DFT results

hybrid DFT (HSE06) gives the Zr_Hf defect (14-fold site) in monoclinic Hf4NiGe4 [C2/m, No. 12] (1 in 12) (remark: doubtful: it includes the strain energy of another functional's geometry) an energy of substitution of -0.3 eV.
PET-OMat-S (machine-learned potential) gives Cd substituting for Ga in Ir2ZnGa [Fm-3m] (1 in 8) an energy of substitution of 1.9 eV.
DFT (LDA) predicts that the N_O defect (site 3 of 6) in monoclinic BaV3O8 [P21/m, No. 11] (1 in 32) (remark: doubtful: it includes the strain energy of another functional's geometry) has an energy of substitution of 2.9 eV.
DFT (r2SCAN) predicts that tetragonal Ti2Rh [I4/mmm, No. 139] has a density of electronic states g(E) within roughly 0.4 eV on either side of the Fermi level of 0.559 states/eV per atom.
hybrid DFT (HSE06) gives a (100)-oriented surface of monoclinic CoTi2S4 [C2/m, No. 12] (11.0 Å film) a computed energy gap of 0.0 eV.
hybrid DFT (HSE06) predicts that the Pb_Ge defect in hexagonal V5BGe3 [P63/mcm, No. 193] (16.7% Pb) has a density of electronic states g(E) within roughly 0.4 eV on either side of the Fermi level of 0.483 states/eV per atom.
rVV10 gives a 2D form of hexagonal TeAsCl [P63mc, No. 186] (1 layer) (remark: doubtful) an ionization potential of 7.3 eV.
rev-vdW-DF2 gives a (110)-oriented surface of tetragonal HfZrAg [I4mm, No. 107] (4.5 Å film) an E_vac − EF of 4.0 eV.
r²SCAN-L predicts that the neutral V_Hg defect (site 2 of 10) in triclinic ordered HgS0.1Se0.1Te0.8 [P1, No. 1] (40-atom cell) has a computed HOMO-LUMO energy gap ΔEHL of 0.000 eV.
DFT-PBEsol predicts that a neutral Ga vacancy (site 1 of 3) in Y2MnPt3Ga4 [P-4m2] (30-atom cell) has a density of electronic states g(E) within roughly 0.4 eV on either side of the Fermi level of 0.561 states/eV per atom, an electron spin polarization in an energy window around EF of -12.32 %, a total spin magnetic moment of the cell of 8.072 μ_B and a largest local spin magnetic moment μ_spin of 2.962 μ_B.
vdW-DF-cx gives the Sb_In defect in Ni3Sn-type Ni3In (1 in 6) a density of electronic states g(E) within roughly 0.4 eV on either side of the Fermi level of 1.210 states/eV per atom and a largest local spin magnetic moment μ_spin of 0.001 μ_B.
DSH gives a neutral Al-on-Se antisite (site 2 of 2) in CaAl2Se4 [Cccm] (28-atom cell) (remark: doubtful) a computed widest DOS gap near the Fermi level EF of 1.704 eV.